Computed values

formula, symmetry, system, measured, functional, remark, result
Sr2TiNbO6, P4/mmm, -, -, SevenNet-l3i5 (machine-learned potential), -, Hill shear modulus 81.06 GPa; Hill Young's modulus EH 208.6 GPa; C11 308.7 GPa; C12 95.09 GPa; C13 91.64 GPa; C33 294.3 GPa
BaSrHfTiO₆, P4₂/mmc, -, -, MACE-MPA-0 (machine-learned potential), -, Hill shear modulus 101.4 GPa; Hill Young's modulus EH 252.7 GPa; C11 302.2 GPa; C12 100.5 GPa; C13 94.95 GPa; C33 307.0 GPa
FeCoPtNi intermetallic, Pmmm, -, -, PET-OMat-S (machine-learned potential), -, Hill shear modulus 96.40 GPa; Hill Young's modulus EH 245.2 GPa
PbSrF2I2, R-3m, -, -, PET-MAD-S 1.6+D3(BJ) (machine-learned potential), -, Hill shear modulus 7.64 GPa; Hill Young's modulus EH 20.45 GPa; C11 56.97 GPa; C12 17.98 GPa; C13 8.61 GPa; C33 25.11 GPa
ScMg₃ intermetallic, Pm3̄m, -, -, PET-OMat-S (machine-learned potential), -, Hill shear modulus 16.19 GPa; Hill Young's modulus EH 42.91 GPa; C11 46.18 GPa; C12 38.32 GPa; C44 37.20 GPa; Poisson's ratio from the Hill-averaged bulk and shear moduli 0.325
SrCaAsBr, P4/mmm, -, -, WC, doubtful, "Hill shear modulus 25.11 GPa; Hill Young's modulus EH 62.77 GPa; Poisson's ratio from the Hill-averaged bulk and shear moduli 0.250; isotropic aggregate VP 4.284 km s⁻¹; speed of sound (shear waves, polycrystal) 2.474 km s⁻¹; Debye temperature from elastic constants 267.4 K"
MnFe₂ intermetallic, Fmmm, -, -, PET-OMat-S (machine-learned potential), -, "Hill shear modulus 78.76 GPa; Hill Young's modulus EH 204.4 GPa; Poisson's ratio from the Hill-averaged bulk and shear moduli 0.298; isotropic aggregate VP 5.770 km s⁻¹; speed of sound (shear waves, polycrystal) 3.097 km s⁻¹; Debye temperature from elastic constants 459.8 K"
IrPtSi2, Pmn21, -, -, PET-OMAD-S (machine-learned potential), -, "Hill shear modulus 86.62 GPa; Hill Young's modulus EH 228.1 GPa; Poisson's ratio from the Hill-averaged bulk and shear moduli 0.317; isotropic aggregate VP 5.032 km s⁻¹; speed of sound (shear waves, polycrystal) 2.606 km s⁻¹; Debye temperature from elastic constants 356.7 K"
cubic perovskite CaMnO₃, -, at 2.5 GPa, "CaMnO3 (perovskite, Pnma) at ambient pressure: ordered moment = 2.6 μB (for Mn, neutron diffraction)", GGA-PBEsol, -, "Hill shear modulus 110.9 GPa; Hill Young's modulus EH 282.9 GPa; highest spin magnetic moment among all atomic sites 2.431 μ_B; Poisson's ratio from the Hill-averaged bulk and shear moduli 0.275; isotropic aggregate VP 8.707 km s⁻¹; speed of sound (shear waves, polycrystal) 4.850 km s⁻¹"
palladium tin antimonide (Pd₃Sn₂Sb₂), Cm, -, -, PET-OMat-S (machine-learned potential), -, "Hill shear modulus 24.33 GPa; Hill Young's modulus EH 66.63 GPa; Poisson's ratio from the Hill-averaged bulk and shear moduli 0.369; isotropic aggregate VP 3.650 km s⁻¹; speed of sound (shear waves, polycrystal) 1.661 km s⁻¹; Debye temperature from elastic constants 200.4 K"
wurtzite CdO, -, -, -, rev-vdW-DF2, -, Hill shear modulus 15.59 GPa; Hill Young's modulus EH 44.41 GPa; C11 127.7 GPa; C12 96.62 GPa; C13 85.20 GPa; C33 101.8 GPa
ruthenium selenide (RuSe₂), Pa3̄, -, -, PET-OMat-S (machine-learned potential), -, Hill shear modulus 86.70 GPa; Hill Young's modulus EH 215.5 GPa; C11 300.9 GPa; C12 59.21 GPa; C44 69.26 GPa; Poisson's ratio from the Hill-averaged bulk and shear moduli 0.243
AgNiCu₂ intermetallic, P4mm, -, -, EAM (force field), -, Hill shear modulus 29.14 GPa; Hill Young's modulus EH 80.49 GPa; C11 150.1 GPa; C12 71.74 GPa; C13 111.9 GPa; C33 143.0 GPa
Ga₂PAs, P4̄m2, on the lattice of Al2PAs, -, r²SCAN, -, Hill shear modulus 52.02 GPa; Hill Young's modulus EH 127.2 GPa; C11 154.6 GPa; C12 22.95 GPa; C13 51.62 GPa
tungsten oxide (WO₃), Pm3̄m, -, -, GGA-PBEsol, -, Hill shear modulus 130.7 GPa; Hill Young's modulus EH 333.3 GPa; C11 649.0 GPa; C12 45.76 GPa; C44 68.75 GPa
3C-SiC, F4̄3m, -, "shear modulus = 191 GPa (β), Young's modulus = 470 GPa (sphalerite), Poisson's ratio = 0.14 (3C (β)), microindentation hardness = 25.5 GPa (β), longitudinal speed of sound = 11.2 km/s (cubic)", PET-OMat-S (machine-learned potential), -, Hill shear modulus 185.5 GPa; Hill Young's modulus EH 430.2 GPa; energy relative to the P63mc phase -5.62 meV/atom; Poisson's ratio from the Hill-averaged bulk and shear moduli 0.160; empirical Vickers hardness estimate 28.01 GPa; isotropic aggregate VP 12.01 km s⁻¹
wurtzite CdTe, -, -, "CdTe (F-43m): shear modulus = 13.9 GPa (polycrystal); CdTe (cubic, F-43m): Young's modulus = 36.52 GPa", Stillinger-Weber (force field), -, Hill shear modulus 19.94 GPa; Hill Young's modulus EH 51.76 GPa; C11 70.58 GPa; C12 30.35 GPa; C13 26.95 GPa; C33 73.94 GPa
W₅Mo₂ intermetallic, Fmmm, -, -, PET-OMat-S (machine-learned potential), -, Hill shear modulus 134.7 GPa; Hill Young's modulus EH 348.3 GPa
PtPdNi₂ intermetallic, R3m, -, -, EAM (force field), -, Hill shear modulus 58.13 GPa; Hill Young's modulus EH 158.0 GPa; C11 283.1 GPa; C12 153.8 GPa; C13 130.8 GPa; C33 286.6 GPa
cadmium mercury zinc telluride (CdHgZnTe₃), P3m1, -, -, Stillinger-Weber (force field), -, Hill shear modulus 17.92 GPa; Hill Young's modulus EH 47.64 GPa; C11 76.83 GPa; C12 35.68 GPa; C13 30.87 GPa; C33 70.69 GPa
KSbS₂, R3̄m, -, -, DFT-LDA, -, Hill shear modulus 27.87 GPa; Hill Young's modulus EH 70.72 GPa; C11 92.14 GPa; C12 27.05 GPa; C13 35.56 GPa
CoCu₅ intermetallic, P4/mmm, -, -, MACE-MPA-0 (machine-learned potential), -, Hill shear modulus 52.09 GPa; Hill Young's modulus EH 138.8 GPa; C11 238.5 GPa; C12 60.82 GPa; C13 115.6 GPa; C33 180.5 GPa
niobium tantalum carbide (NbTaC₂), P6̄m2, -, -, PET-OMat-S (machine-learned potential), -, Hill shear modulus 57.10 GPa; Hill Young's modulus EH 158.1 GPa; Poisson's ratio from the Hill-averaged bulk and shear moduli 0.385
indium aluminum nitride (InAlN₂), P3m1, -, -, SevenNet-0 (machine-learned potential), -, Hill shear modulus 76.03 GPa; Hill Young's modulus EH 197.7 GPa; C11 266.1 GPa; C12 118.1 GPa; C13 96.98 GPa; C33 327.6 GPa